Ba1 Cd1 O1 S1 in R3m, no. 160 by GGA-PBE (remark: doubtful) -> hole mass (harmonic mean over directions) 1.347 m_e
O6 Pd1 Sr3 V1 in R$\bar{3}$c, no. 167 by PBE+U -> lattice constant a 9.700 Å, lattice constant c 11.36 Å